Relaxed structures from a DFT study of P substituting for Al at the coincidence interface of IrAl(110) with Ta-terminated WC-type TaN(0001)

They can include metastable forms and reference structures, such as a clean host or a free molecule. Learned potentials proposed many of the starting structures, and made any amorphous part.

A periodic cell (Al53Ir54N48PTa64), relaxed in r2SCAN with the first 50 atoms held:
220
Lattice="8.9807 4.2335 0 -8.9807 8.4671 0 -0.5475 1.3397 24.128" pbc="T T T"
Ir -3.8 4.729 0.184
Ir -0.781 4.679 0.174
Ir 2.305 4.663 0.249
Al 0.721 6.828 0.224
Al 3.76 6.801 0.234
Al -5.242 6.853 0.241
Al -2.272 6.851 0.223
Ir -0.743 9.007 0.238
Ir 2.211 8.989 0.209
Al -2.178 2.548 0.258
Al 0.869 2.566 0.292
Al 3.873 2.607 0.28
Ir 5.349 4.683 0.311
Ir 8.356 4.711 0.299
Ir -6.637 8.971 0.268
Ir -3.69 8.994 0.253
Al -2.155 11.092 0.263
Al 0.787 11.089 0.253
N 6.431 4.882 20.532
N 3.621 5.139 20.525
N 0.834 5.423 20.512
N -1.95 5.707 20.502
N -4.744 5.977 20.511
N 5.324 7.54 20.527
N 2.542 7.819 20.501
N -0.244 8.087 20.492
N -3.048 8.346 20.498
N -5.87 8.606 20.514
N 1.433 10.465 20.53
N -1.383 10.711 20.544
N 0.279 13.097 20.529
N 1.943 2.751 20.558
N -0.867 3.027 20.556
N -4.211 10.957 20.553
Ta -1.684 7.385 21.946
Ta 0.398 1.987 22.042
Ta 4.907 4.146 22.007
Ta 2.093 4.402 21.99
Ta -0.686 4.708 21.983
Ta -3.432 4.993 21.979
Ta 6.559 6.486 22.028
Ta 3.816 6.78 21.996
Ta 1.089 7.094 21.966
Ta -4.498 7.653 21.966
Ta -7.346 7.911 21.991
Ta 2.78 9.493 21.986
Ta -0.026 9.739 22.005
Ta -2.857 9.975 22.02
Ta -5.717 10.211 22.03
Ta -1.227 12.38 22.002
Al -2.229 4.694 2.3
Al 0.776 4.697 2.305
Al 0.775 8.941 2.348
Al 3.759 8.932 2.321
Ir -0.697 2.579 2.404
Ir 2.309 2.575 2.434
Al 3.79 4.701 2.355
Al 6.799 4.704 2.395
Ir -6.696 6.837 2.423
Ir -3.715 6.831 2.389
Ir -0.729 6.819 2.366
Ir 2.267 6.818 2.366
Ir 5.272 6.818 2.384
Al -8.169 8.941 2.409
Al -5.181 8.946 2.399
Al -2.202 8.946 2.375
Ir -3.679 11.05 2.456
Ir -0.696 11.064 2.451
Al -2.205 2.587 4.482
Al 0.795 2.587 4.506
Al 3.791 2.586 4.53
Ir -3.708 4.705 4.472
Ir -0.71 4.701 4.47
Ir 2.283 4.701 4.49
Ir 5.281 4.702 4.517
Ir 8.276 4.704 4.539
Al -5.206 6.821 4.503
Al -2.212 6.818 4.476
Al 0.786 6.816 4.463
Al 3.776 6.818 4.468
Ir -6.692 8.937 4.543
Ir -3.7 8.936 4.53
Ir -0.709 8.934 4.508
Ir 2.281 8.937 4.488
Al -2.199 11.053 4.539
Al 0.788 11.055 4.53
Ir -0.705 2.578 6.606
Ir 2.284 2.587 6.637
Al -2.2 4.704 6.569
Al 0.785 4.704 6.597
Al 3.783 4.704 6.61
Al 6.77 4.701 6.639
Ir -6.704 6.82 6.636
Ir -3.709 6.828 6.593
Ir -0.704 6.827 6.571
Ir 2.288 6.821 6.579
Ir 5.279 6.813 6.58
Al -2.209 8.939 6.633
Al 0.785 8.94 6.609
Al 3.787 8.939 6.592
Al -8.198 8.933 6.658
Al -5.207 8.935 6.653
Ir -3.705 11.052 6.657
Ir -0.716 11.052 6.659
Ir -3.69 4.701 8.628
Ir -0.705 4.716 8.646
Al -2.211 2.6 8.707
Ir 2.301 4.724 8.695
Ir 5.269 4.724 8.739
Al -2.182 6.819 8.672
Al 0.808 6.817 8.701
Al 3.804 6.838 8.715
Ir -0.707 8.922 8.728
Ir 2.282 8.927 8.684
Al 0.77 2.6 8.77
Al 3.76 2.581 8.805
Ir 8.246 4.715 8.77
Al -5.195 6.814 8.767
Ir -6.719 8.936 8.765
Ir -3.713 8.92 8.753
Al -2.236 11.044 8.831
Al 0.763 11.052 8.825
Al 0.864 4.756 10.842
Ir -3.552 6.68 10.785
Ir -0.652 6.732 10.793
Al 0.826 8.902 10.838
Al 3.804 8.967 10.789
Ir 2.2 2.644 10.913
Ir -0.791 2.808 10.872
Al 3.766 4.759 10.89
Al 6.703 4.769 10.915
Ir -6.686 6.779 10.877
Ir 2.348 6.864 10.851
Ir 5.32 6.987 10.863
Al -5.215 8.905 10.886
Al -2.188 8.883 10.877
Al -8.285 8.97 10.902
Ir -3.808 11.094 10.942
Ir -0.801 11.043 10.954
P -2.121 4.764 11.162
Ta 0.528 2.071 13.241
Ta -0.675 4.709 13.231
Ta -3.506 4.928 13.22
Ta 3.823 6.764 13.22
Ta 0.947 7.022 13.206
Ta -1.843 7.337 13.243
Ta -4.573 7.571 13.244
Ta 5.037 4.197 13.3
Ta 2.193 4.471 13.261
Ta 6.678 6.517 13.255
Ta -7.32 7.896 13.276
Ta 2.668 9.425 13.257
Ta -0.108 9.751 13.273
Ta -2.859 10.022 13.271
Ta -5.641 10.284 13.26
Ta -1.124 12.411 13.308
N 1.992 2.789 14.716
N -0.825 3.038 14.713
N 3.668 5.161 14.738
N 0.837 5.423 14.719
N -1.986 5.672 14.715
N -4.793 5.935 14.716
N 5.329 7.513 14.702
N 2.506 7.775 14.69
N -0.296 8.063 14.705
N -3.088 8.344 14.731
N -5.869 8.612 14.738
N 1.406 10.456 14.731
N -4.183 11.002 14.739
N 6.492 4.906 14.757
N -8.661 8.885 14.751
N -1.386 10.736 14.75
Ta 0.483 2.073 16.176
Ta 4.973 4.188 16.187
Ta 2.159 4.448 16.167
Ta -0.653 4.708 16.155
Ta -3.463 4.969 16.152
Ta 6.652 6.565 16.173
Ta 3.84 6.824 16.159
Ta 1.029 7.088 16.15
Ta -1.776 7.354 16.158
Ta -4.577 7.622 16.164
Ta -7.375 7.893 16.18
Ta 2.715 9.467 16.16
Ta -0.085 9.739 16.173
Ta -2.889 10.009 16.18
Ta -5.691 10.275 16.177
Ta -1.196 12.393 16.194
N 1.969 2.776 17.634
N -0.84 3.039 17.63
N 6.46 4.894 17.643
N 3.649 5.154 17.631
N 0.842 5.418 17.616
N -1.963 5.683 17.608
N -4.765 5.95 17.611
N 5.333 7.536 17.62
N 2.53 7.801 17.611
N -0.273 8.069 17.61
N -3.079 8.335 17.616
N -5.883 8.601 17.627
N -8.689 8.866 17.64
N 1.413 10.453 17.623
N -1.394 10.717 17.634
N -4.203 10.98 17.638
Ta 0.466 2.064 19.097
Ta 4.956 4.177 19.098
Ta 2.148 4.44 19.084
Ta -0.653 4.707 19.075
Ta -3.454 4.977 19.07
Ta 6.639 6.561 19.091
Ta 3.838 6.827 19.076
Ta 1.04 7.095 19.062
Ta -1.76 7.362 19.059
Ta -4.566 7.628 19.071
Ta -7.378 7.891 19.088
Ta 2.727 9.48 19.072
Ta -0.076 9.746 19.081
Ta -2.886 10.006 19.089
Ta -5.701 10.267 19.094
Ta -1.212 12.385 19.099

A periodic cell (Al53Ir54N48PTa64), relaxed in r2SCAN with the first 50 atoms held:
220
Lattice="8.9807 4.2335 0 -8.9807 8.4671 0 -0.5475 1.3397 24.128" pbc="T T T"
Ir -3.8 4.729 0.184
Ir -0.781 4.679 0.174
Ir 2.305 4.663 0.249
Al 0.721 6.828 0.224
Al 3.76 6.801 0.234
Al -5.242 6.853 0.241
Al -2.272 6.851 0.223
Ir -0.743 9.007 0.238
Ir 2.211 8.989 0.209
Al -2.178 2.548 0.258
Al 0.869 2.566 0.292
Al 3.873 2.607 0.28
Ir 5.349 4.683 0.311
Ir 8.356 4.711 0.299
Ir -6.637 8.971 0.268
Ir -3.69 8.994 0.253
Al -2.155 11.092 0.263
Al 0.787 11.089 0.253
N 6.431 4.882 20.532
N 3.621 5.139 20.525
N 0.834 5.423 20.512
N -1.95 5.707 20.502
N -4.744 5.977 20.511
N 5.324 7.54 20.527
N 2.542 7.819 20.501
N -0.244 8.087 20.492
N -3.048 8.346 20.498
N -5.87 8.606 20.514
N 1.433 10.465 20.53
N -1.383 10.711 20.544
N 0.279 13.097 20.529
N 1.943 2.751 20.558
N -0.867 3.027 20.556
N -4.211 10.957 20.553
Ta -1.684 7.385 21.946
Ta 0.398 1.987 22.042
Ta 4.907 4.146 22.007
Ta 2.093 4.402 21.99
Ta -0.686 4.708 21.983
Ta -3.432 4.993 21.979
Ta 6.559 6.486 22.028
Ta 3.816 6.78 21.996
Ta 1.089 7.094 21.966
Ta -4.498 7.653 21.966
Ta -7.346 7.911 21.991
Ta 2.78 9.493 21.986
Ta -0.026 9.739 22.005
Ta -2.857 9.975 22.02
Ta -5.717 10.211 22.03
Ta -1.227 12.38 22.002
Al -2.235 4.681 2.299
Al 0.771 4.684 2.305
Al 0.77 8.927 2.349
Al 3.753 8.919 2.322
Ir -0.703 2.565 2.403
Ir 2.304 2.56 2.433
Al 3.785 4.688 2.353
Al 6.793 4.689 2.395
Ir -6.701 6.821 2.424
Ir -3.72 6.816 2.391
Ir -0.735 6.805 2.366
Ir 2.261 6.805 2.367
Ir 5.267 6.805 2.384
Al -8.173 8.925 2.409
Al -5.185 8.929 2.399
Al -2.206 8.931 2.377
Ir -3.684 11.034 2.456
Ir -0.701 11.048 2.451
Al -2.219 2.562 4.48
Al 0.784 2.561 4.499
Al 3.783 2.559 4.524
Ir -3.719 4.681 4.475
Ir -0.724 4.678 4.468
Ir 2.274 4.677 4.486
Ir 5.269 4.678 4.516
Ir 8.266 4.676 4.534
Al -5.214 6.794 4.511
Al -2.225 6.793 4.482
Al 0.77 6.792 4.464
Al 3.769 6.794 4.467
Ir -6.701 8.907 4.542
Ir -3.709 8.906 4.534
Ir -0.72 8.909 4.512
Ir 2.27 8.913 4.49
Al -2.208 11.026 4.538
Al 0.779 11.027 4.531
Ir -0.725 2.539 6.592
Ir 2.271 2.543 6.621
Al -2.216 4.668 6.582
Al 0.774 4.668 6.575
Al 3.76 4.669 6.615
Al 6.758 4.665 6.63
Ir -6.719 6.783 6.648
Ir -3.723 6.785 6.614
Ir -0.727 6.793 6.578
Ir 2.273 6.791 6.57
Ir 5.264 6.784 6.586
Al -2.226 8.9 6.642
Al 0.772 8.903 6.619
Al 3.764 8.904 6.593
Ir -3.719 11.019 6.648
Al -8.214 8.894 6.651
Al -5.218 8.897 6.655
Ir -0.727 11.012 6.66
Ir -0.719 4.652 8.625
Al 0.75 2.546 8.718
Al -2.219 2.557 8.727
Ir -3.723 4.651 8.664
Ir 2.263 4.675 8.669
Ir 5.262 4.675 8.719
Al -2.207 6.766 8.73
Al 0.791 6.771 8.67
Al 3.774 6.777 8.709
Ir -0.728 8.867 8.742
Ir 2.27 8.873 8.709
Al 3.738 2.544 8.786
Ir 8.232 4.665 8.759
Al -5.231 6.773 8.791
Ir -6.742 8.898 8.771
Ir -3.737 8.889 8.751
Al -2.253 10.994 8.822
Al 0.741 10.997 8.835
Al -2.243 4.676 10.807
Al 3.783 4.696 10.848
Ir -0.586 6.593 10.787
Ir -3.664 6.738 10.816
Ir 2.308 6.718 10.833
Al 3.816 8.883 10.837
Ir -0.734 2.694 10.866
Ir 2.14 2.713 10.877
Al 6.702 4.697 10.902
Ir 5.275 6.822 10.862
Al -2.199 8.826 10.875
Al 0.805 8.816 10.863
Al -8.294 8.922 10.91
Al -5.28 8.883 10.893
Ir -3.841 11.042 10.93
Ir 2.23 10.955 10.909
Ir -0.839 11.002 10.957
P 0.758 4.654 11.171
Ta 2.182 4.489 13.238
Ta -0.667 4.71 13.227
Ta -3.499 4.949 13.238
Ta 6.68 6.537 13.229
Ta 3.808 6.786 13.215
Ta 0.965 7.096 13.234
Ta -1.805 7.31 13.222
Ta 0.538 2.065 13.26
Ta 5.039 4.229 13.28
Ta -4.551 7.611 13.255
Ta -7.302 7.921 13.289
Ta 2.68 9.47 13.277
Ta -0.083 9.773 13.271
Ta -2.84 10.037 13.266
Ta -5.632 10.306 13.252
Ta -1.119 12.424 13.31
N 1.998 2.803 14.72
N -0.824 3.046 14.709
N 6.496 4.918 14.749
N 3.67 5.179 14.73
N 0.838 5.433 14.715
N -1.98 5.689 14.712
N -4.778 5.955 14.723
N 5.332 7.526 14.694
N 2.516 7.803 14.705
N -0.284 8.086 14.714
N -3.071 8.354 14.722
N -5.857 8.634 14.743
N 1.418 10.479 14.745
N -1.379 10.752 14.748
N -4.174 11.017 14.726
N -8.653 8.898 14.756
Ta 0.488 2.084 16.178
Ta 4.977 4.199 16.179
Ta 2.164 4.459 16.162
Ta -0.649 4.718 16.154
Ta -3.456 4.979 16.154
Ta 6.656 6.575 16.168
Ta 3.845 6.836 16.158
Ta 1.035 7.1 16.157
Ta -1.77 7.366 16.154
Ta -4.568 7.636 16.167
Ta -7.367 7.907 16.186
Ta 2.723 9.482 16.169
Ta -0.08 9.754 16.176
Ta -2.881 10.02 16.175
Ta -5.685 10.289 16.176
Ta -1.193 12.404 16.193
N 1.973 2.785 17.634
N -0.837 3.047 17.629
N 6.462 4.901 17.64
N 3.653 5.162 17.627
N 0.846 5.425 17.614
N -1.958 5.69 17.608
N -4.759 5.959 17.615
N 5.337 7.543 17.619
N 2.534 7.809 17.614
N -0.27 8.078 17.611
N -3.072 8.344 17.616
N -5.877 8.611 17.629
N -8.687 8.875 17.642
N 1.416 10.462 17.627
N -1.391 10.726 17.635
N -4.198 10.989 17.635
Ta 0.468 2.068 19.097
Ta 4.958 4.181 19.095
Ta 2.15 4.444 19.083
Ta -0.651 4.712 19.074
Ta -3.451 4.981 19.07
Ta 6.641 6.565 19.09
Ta 3.84 6.83 19.076
Ta 1.042 7.099 19.063
Ta -1.758 7.367 19.058
Ta -4.563 7.632 19.072
Ta -7.375 7.896 19.09
Ta 2.73 9.484 19.075
Ta -0.074 9.75 19.082
Ta -2.884 10.011 19.088
Ta -5.698 10.272 19.094
Ta -1.21 12.389 19.099

A periodic cell (Al53Ir54N48PTa64), relaxed in r2SCAN with the first 50 atoms held:
220
Lattice="8.9807 4.2335 0 -8.9807 8.4671 0 -0.5475 1.3397 24.128" pbc="T T T"
Ir -3.8 4.729 0.184
Ir -0.781 4.679 0.174
Ir 2.305 4.663 0.249
Al 0.721 6.828 0.224
Al 3.76 6.801 0.234
Al -5.242 6.853 0.241
Al -2.272 6.851 0.223
Ir -0.743 9.007 0.238
Ir 2.211 8.989 0.209
Al -2.178 2.548 0.258
Al 0.869 2.566 0.292
Al 3.873 2.607 0.28
Ir 5.349 4.683 0.311
Ir 8.356 4.711 0.299
Ir -6.637 8.971 0.268
Ir -3.69 8.994 0.253
Al -2.155 11.092 0.263
Al 0.787 11.089 0.253
N 6.431 4.882 20.532
N 3.621 5.139 20.525
N 0.834 5.423 20.512
N -1.95 5.707 20.502
N -4.744 5.977 20.511
N 5.324 7.54 20.527
N 2.542 7.819 20.501
N -0.244 8.087 20.492
N -3.048 8.346 20.498
N -5.87 8.606 20.514
N 1.433 10.465 20.53
N -1.383 10.711 20.544
N 0.279 13.097 20.529
N 1.943 2.751 20.558
N -0.867 3.027 20.556
N -4.211 10.957 20.553
Ta -1.684 7.385 21.946
Ta 0.398 1.987 22.042
Ta 4.907 4.146 22.007
Ta 2.093 4.402 21.99
Ta -0.686 4.708 21.983
Ta -3.432 4.993 21.979
Ta 6.559 6.486 22.028
Ta 3.816 6.78 21.996
Ta 1.089 7.094 21.966
Ta -4.498 7.653 21.966
Ta -7.346 7.911 21.991
Ta 2.78 9.493 21.986
Ta -0.026 9.739 22.005
Ta -2.857 9.975 22.02
Ta -5.717 10.211 22.03
Ta -1.227 12.38 22.002
Al -2.221 4.71 2.3
Al 0.784 4.713 2.307
Al 3.767 8.949 2.321
Al 0.784 8.959 2.346
Ir -0.69 2.598 2.405
Ir 2.316 2.595 2.434
Al 3.798 4.719 2.355
Al 6.805 4.724 2.396
Ir -3.705 6.848 2.388
Ir -0.72 6.836 2.365
Ir 2.275 6.834 2.367
Ir 5.281 6.835 2.385
Ir -6.688 6.856 2.42
Al -8.161 8.961 2.409
Al -5.173 8.965 2.397
Al -2.193 8.965 2.374
Ir -3.671 11.07 2.457
Ir -0.688 11.084 2.45
Al -2.188 2.619 4.489
Al 0.809 2.621 4.511
Al 3.807 2.62 4.531
Ir -3.687 4.734 4.472
Ir -0.695 4.731 4.474
Ir 2.301 4.731 4.49
Ir 5.297 4.735 4.521
Ir 8.291 4.741 4.541
Al -2.19 6.848 4.473
Al 0.799 6.847 4.464
Al 3.795 6.849 4.47
Al -5.187 6.853 4.496
Ir -6.676 8.975 4.539
Ir -3.682 8.968 4.525
Ir -0.691 8.965 4.506
Ir 2.297 8.968 4.483
Al -2.184 11.088 4.538
Al 0.8 11.089 4.522
Ir -0.684 2.63 6.623
Ir 2.307 2.632 6.645
Al -2.18 4.747 6.591
Al 0.817 4.748 6.593
Al 3.803 4.748 6.62
Al 6.793 4.747 6.649
Ir -6.68 6.873 6.61
Ir -3.674 6.872 6.582
Ir -0.68 6.866 6.58
Ir 2.312 6.859 6.573
Ir 5.307 6.856 6.591
Al -5.179 8.985 6.644
Al -2.184 8.985 6.623
Al 0.816 8.984 6.608
Al 3.813 8.982 6.575
Al -8.178 8.982 6.655
Ir -3.685 11.1 6.658
Ir -0.693 11.101 6.65
Ir -3.665 4.769 8.638
Ir 2.327 8.991 8.643
Ir -0.651 4.778 8.675
Ir 2.319 4.787 8.717
Al -5.15 6.878 8.687
Al -2.148 6.873 8.704
Al 0.849 6.894 8.708
Al 3.82 6.895 8.697
Ir -3.673 8.985 8.741
Ir -0.684 8.988 8.705
Al 0.807 2.647 8.788
Al 3.788 2.641 8.817
Al -2.181 2.665 8.754
Ir 5.293 4.783 8.757
Ir 8.28 4.762 8.769
Ir -6.683 8.986 8.759
Al -2.203 11.109 8.834
Al 0.811 11.108 8.798
Al -2.05 4.838 10.84
Ir -6.523 6.77 10.803
Ir -3.612 6.788 10.771
Ir -0.582 6.92 10.83
Al 0.855 9.024 10.784
Ir -0.724 2.731 10.896
Ir 2.238 2.718 10.928
Al 0.842 4.836 10.88
Al 6.719 4.835 10.907
Al 3.77 4.851 10.903
Ir 2.402 7.042 10.86
Ir 5.271 7.135 10.869
Al -8.204 8.999 10.894
Al -5.171 8.98 10.884
Al -2.159 8.962 10.862
Ir -0.713 11.092 10.935
Ir -3.77 11.157 10.952
P 3.97 9.095 11.159
Ta 0.521 2.049 13.249
Ta -3.522 4.929 13.23
Ta 6.675 6.524 13.233
Ta 3.828 6.735 13.25
Ta 0.962 6.994 13.21
Ta -1.885 7.262 13.212
Ta 2.648 9.386 13.232
Ta 5.032 4.179 13.306
Ta 2.195 4.439 13.282
Ta -0.662 4.697 13.251
Ta -4.627 7.581 13.25
Ta -7.353 7.832 13.264
Ta -0.136 9.692 13.275
Ta -2.895 10 13.274
Ta -5.658 10.264 13.268
Ta -1.14 12.387 13.29
N 1.982 2.776 14.728
N -0.832 3.022 14.708
N 3.666 5.144 14.75
N 0.834 5.402 14.728
N -1.993 5.661 14.715
N -4.806 5.913 14.718
N 5.327 7.503 14.706
N 2.5 7.753 14.7
N -0.315 8.028 14.692
N -3.105 8.318 14.718
N -5.895 8.594 14.742
N -8.675 8.86 14.746
N 1.38 10.423 14.728
N -1.4 10.713 14.741
N -4.197 10.983 14.748
N 6.483 4.891 14.752
Ta 0.474 2.057 16.176
Ta 4.968 4.173 16.192
Ta 2.153 4.434 16.177
Ta -0.66 4.694 16.159
Ta -3.47 4.955 16.153
Ta 6.647 6.552 16.172
Ta 3.834 6.81 16.166
Ta 1.021 7.073 16.152
Ta -1.787 7.339 16.151
Ta -4.589 7.605 16.164
Ta -7.388 7.875 16.175
Ta 2.704 9.453 16.157
Ta -0.098 9.72 16.169
Ta -2.898 9.992 16.178
Ta -5.702 10.259 16.182
Ta -1.206 12.377 16.188
N 1.962 2.765 17.637
N -0.845 3.029 17.631
N 6.457 4.884 17.642
N 3.645 5.145 17.636
N 0.836 5.408 17.62
N -1.969 5.673 17.61
N -4.772 5.94 17.61
N 5.329 7.526 17.622
N 2.524 7.792 17.613
N -0.28 8.058 17.608
N -3.086 8.324 17.614
N -5.892 8.588 17.627
N -8.696 8.854 17.637
N 1.405 10.441 17.62
N -1.4 10.707 17.631
N -4.209 10.969 17.639
Ta 0.463 2.058 19.097
Ta 4.954 4.171 19.099
Ta 2.145 4.434 19.087
Ta -0.657 4.702 19.076
Ta -3.457 4.972 19.07
Ta 6.637 6.556 19.091
Ta 3.835 6.822 19.078
Ta 1.036 7.09 19.063
Ta -1.764 7.357 19.058
Ta -4.57 7.622 19.07
Ta -7.382 7.885 19.087
Ta 2.724 9.475 19.072
Ta -0.08 9.74 19.079
Ta -2.89 10.001 19.088
Ta -5.704 10.261 19.095
Ta -1.214 12.379 19.098

A periodic cell (Al53Ir54N48PTa64), relaxed in r2SCAN with the first 50 atoms held:
220
Lattice="8.9807 4.2335 0 -8.9807 8.4671 0 -0.5475 1.3397 24.128" pbc="T T T"
Ir -3.8 4.729 0.184
Ir -0.781 4.679 0.174
Ir 2.305 4.663 0.249
Al 0.721 6.828 0.224
Al 3.76 6.801 0.234
Al -5.242 6.853 0.241
Al -2.272 6.851 0.223
Ir -0.743 9.007 0.238
Ir 2.211 8.989 0.209
Al -2.178 2.548 0.258
Al 0.869 2.566 0.292
Al 3.873 2.607 0.28
Ir 5.349 4.683 0.311
Ir 8.356 4.711 0.299
Ir -6.637 8.971 0.268
Ir -3.69 8.994 0.253
Al -2.155 11.092 0.263
Al 0.787 11.089 0.253
N 6.431 4.882 20.532
N 3.621 5.139 20.525
N 0.834 5.423 20.512
N -1.95 5.707 20.502
N -4.744 5.977 20.511
N 5.324 7.54 20.527
N 2.542 7.819 20.501
N -0.244 8.087 20.492
N -3.048 8.346 20.498
N -5.87 8.606 20.514
N 1.433 10.465 20.53
N -1.383 10.711 20.544
N 0.279 13.097 20.529
N 1.943 2.751 20.558
N -0.867 3.027 20.556
N -4.211 10.957 20.553
Ta -1.684 7.385 21.946
Ta 0.398 1.987 22.042
Ta 4.907 4.146 22.007
Ta 2.093 4.402 21.99
Ta -0.686 4.708 21.983
Ta -3.432 4.993 21.979
Ta 6.559 6.486 22.028
Ta 3.816 6.78 21.996
Ta 1.089 7.094 21.966
Ta -4.498 7.653 21.966
Ta -7.346 7.911 21.991
Ta 2.78 9.493 21.986
Ta -0.026 9.739 22.005
Ta -2.857 9.975 22.02
Ta -5.717 10.211 22.03
Ta -1.227 12.38 22.002
Al -2.235 4.678 2.3
Al 0.77 4.681 2.304
Al 0.77 8.922 2.349
Al 3.752 8.915 2.322
Ir -0.703 2.562 2.402
Ir 2.303 2.556 2.432
Al 3.785 4.684 2.354
Al 6.793 4.685 2.394
Ir -6.701 6.816 2.424
Ir -3.72 6.811 2.392
Ir -0.735 6.801 2.367
Ir 2.26 6.802 2.367
Ir 5.267 6.802 2.385
Al -8.174 8.92 2.408
Al -5.185 8.924 2.398
Al -2.206 8.925 2.377
Ir -3.684 11.029 2.454
Ir -0.7 11.043 2.451
Al -2.215 2.555 4.479
Al 0.779 2.553 4.497
Al 3.781 2.55 4.519
Ir -3.719 4.675 4.475
Ir -0.724 4.671 4.47
Ir 2.27 4.67 4.484
Ir 5.27 4.67 4.513
Ir 8.265 4.67 4.535
Al -5.214 6.786 4.512
Al -2.223 6.785 4.486
Al 0.768 6.784 4.467
Al 3.765 6.787 4.467
Ir -6.702 8.898 4.539
Ir -3.708 8.896 4.532
Ir -0.719 8.899 4.513
Ir 2.269 8.906 4.493
Al -2.205 11.018 4.533
Al 0.779 11.019 4.531
Ir -0.726 2.535 6.601
Ir 2.264 2.527 6.611
Al -2.223 4.659 6.579
Al 0.774 4.656 6.59
Al 3.763 4.656 6.596
Al 6.751 4.654 6.638
Ir -3.724 6.776 6.619
Ir -0.726 6.776 6.589
Ir 2.267 6.78 6.574
Ir 5.265 6.776 6.577
Al -8.212 8.883 6.647
Al -2.222 8.888 6.642
Al 0.77 8.891 6.625
Al 3.767 8.893 6.598
Ir -3.718 11.001 6.633
Ir -6.716 6.769 6.651
Al -5.221 8.883 6.65
Ir -0.726 11.005 6.654
Al -2.23 2.531 8.726
Al 0.75 2.536 8.745
Al 3.734 2.521 8.731
Ir -3.714 4.63 8.676
Ir -0.736 4.646 8.657
Ir 2.27 4.637 8.654
Ir 8.242 4.648 8.745
Ir 5.249 4.66 8.696
Al 0.787 6.748 8.707
Al -2.217 6.762 8.74
Al 3.781 6.76 8.678
Ir 2.276 8.849 8.719
Ir -0.728 8.87 8.736
Al -5.23 6.754 8.795
Ir -6.743 8.877 8.772
Ir -3.74 8.886 8.754
Al -2.256 10.989 8.806
Al 0.743 10.978 8.838
Al 0.696 4.65 10.833
Ir 2.374 6.583 10.814
Ir -3.681 6.715 10.821
Ir -0.655 6.737 10.81
Ir -0.769 2.581 10.869
Ir 2.207 2.649 10.874
Al -2.2 4.65 10.852
Al 6.732 4.68 10.871
Ir 5.25 6.73 10.861
Al -2.235 8.841 10.877
Al 0.844 8.795 10.854
Al 3.829 8.836 10.85
Al -8.284 8.89 10.906
Al -5.264 8.87 10.899
Ir 2.24 10.928 10.923
Ir -0.863 10.994 10.95
Ir -3.899 11.138 10.89
P 3.652 4.596 11.186
Ta 0.541 2.078 13.239
Ta 2.181 4.483 13.248
Ta -0.671 4.715 13.242
Ta 6.677 6.548 13.229
Ta 3.814 6.834 13.232
Ta 0.974 7.037 13.2
Ta -1.82 7.309 13.223
Ta 5.043 4.245 13.272
Ta -3.507 4.963 13.253
Ta -4.554 7.618 13.256
Ta -7.304 7.926 13.296
Ta 2.685 9.491 13.283
Ta -0.076 9.772 13.259
Ta -2.837 10.055 13.262
Ta -5.623 10.301 13.269
Ta -1.118 12.436 13.304
N 1.997 2.806 14.72
N -0.823 3.046 14.704
N 6.497 4.925 14.75
N 3.668 5.181 14.728
N 0.838 5.438 14.718
N -1.979 5.69 14.717
N -4.777 5.965 14.736
N 5.333 7.538 14.706
N 2.516 7.811 14.7
N -0.282 8.08 14.69
N -3.069 8.367 14.72
N -5.856 8.642 14.748
N 1.416 10.483 14.748
N -1.374 10.758 14.738
N -4.172 11.025 14.732
N -8.652 8.901 14.755
Ta 1.034 7.104 16.149
Ta 0.488 2.087 16.176
Ta 4.978 4.203 16.179
Ta 2.164 4.463 16.165
Ta -0.648 4.721 16.156
Ta -3.454 4.985 16.161
Ta 6.657 6.579 16.169
Ta 3.844 6.839 16.161
Ta -1.767 7.372 16.151
Ta -4.566 7.642 16.17
Ta -7.368 7.91 16.188
Ta 2.722 9.487 16.173
Ta -0.079 9.755 16.169
Ta -2.88 10.026 16.173
Ta -5.684 10.293 16.179
Ta -1.191 12.407 16.191
N 1.973 2.788 17.634
N -0.837 3.048 17.629
N 6.464 4.903 17.64
N 3.653 5.165 17.628
N 0.846 5.428 17.614
N -1.957 5.694 17.611
N -4.76 5.963 17.618
N 5.337 7.545 17.621
N 2.533 7.811 17.613
N -0.268 8.08 17.607
N -3.071 8.348 17.615
N -5.877 8.614 17.631
N -8.687 8.877 17.642
N 1.415 10.464 17.627
N -1.389 10.728 17.632
N -4.197 10.992 17.636
Ta 0.468 2.069 19.097
Ta 4.958 4.182 19.095
Ta 2.15 4.446 19.083
Ta -0.651 4.713 19.075
Ta -3.451 4.982 19.072
Ta 6.641 6.566 19.09
Ta 3.84 6.832 19.076
Ta 1.042 7.101 19.062
Ta -1.757 7.368 19.058
Ta -4.563 7.634 19.073
Ta -7.376 7.898 19.09
Ta 2.73 9.486 19.076
Ta -0.074 9.751 19.08
Ta -2.884 10.013 19.087
Ta -5.698 10.274 19.094
Ta -1.21 12.39 19.098
